DFT results

We ran RPBE//rev-vdW-DF2 on dissociation of adsorbed cyclo[CH(CH₂CH₃)CH₂CH₂CH₂CH₂] into cyclo[C(CH₂CH₃)CH₂CH₂CH₂CH₂]* and H* on Ir(100) (remark: the reactant is unbound in this method, so this means little) and found that its activation energy from the adsorbed reactant is 1.04 eV. We ran rev-vdW-DF2 on the elementary step Ru(dmbd)(CO)₃* → Ru(CO)₃* + dmbd* on NH-precovered Ru(0001) (7.5 NH/nm²) (1.59 nm² cell, dmbd: 2,3-dimethylbutadiene) (remark: this method missed its lab check on clean surfaces' barriers; a ligand is bound by another atom than usual; the layer has a lower arrangement that the search missed; a lower path may have been missed; only an estimate, as no saddle converged) and found that its activation energy from the adsorbed reactant is 1.28 eV. When the reaction Rh(EtCp)(cod)* → Rh(cyclo[CH2CH2CHCHCH2CHCHCH])(EtCp)* + H* on Rh(111) precovered with 10.2 H per nm² (1.57 nm² cell, cod: 1,5-cyclooctadiene) is calculated with optB88-vdW//rev-vdW-DF2 (remark: the same calculation in rev-vdW-DF2 missed its lab check on clean surfaces' barriers), the activation energy from the adsorbed reactant is 0.59 eV and the difference in gas-referenced transition-state energy between the covered and clean surfaces (covered − clean) is 0.06 eV. When HCOOH* → HCO* + OH* on CH₂CHCH₂/Mo(110) (CH₂CHCH₂ precoverage = 2.7 nm⁻²) (surface cell area 1.12 nm²) is calculated with RPBE//rev-vdW-DF2, the activation energy from the adsorbed reactant is 0.38 eV.